[r2SCAN] K2NaRhH6 (P-3m1), Ba substituting for K, 1 in 12: substitution energy E_sub = -0.11 eV